BaCu₄Pr₃ (P6̄m2) by r²SCAN+rVV10 (remark: 4f moments left out) -> largest local moment 0.04 Bohr magnetons, μ_0M_s 0.02 T, abs((N_↑ − N_↓)/(N_↑ + N_↓)) at EF 9 %
GeMn₄N₈Zn₃ (R3m) by DFT (r2SCAN) (remark: the magnetic order is undecided) -> largest local moment 2.98 Bohr magnetons, μ_0M_s 0.14 T, abs((N_↑ − N_↓)/(N_↑ + N_↓)) at EF 29 %
O₄RuTi (Cmmm) by DFT (r2SCAN) -> largest local moment 1.05 Bohr magnetons, μ_0M_s 0.00 T, energetic preference for ferromagnetism over the lowest-lying alternative ordering -84 meV per magnetic atom
Mn₂Si (P4/nmm) by DFT (r2SCAN) -> largest local moment 3.63 Bohr magnetons, μ_0M_s 0.00 T, abs((N_↑ − N_↓)/(N_↑ + N_↓)) at EF 0.00 %, energetic preference for ferromagnetism over the lowest-lying alternative ordering -16 meV per magnetic atom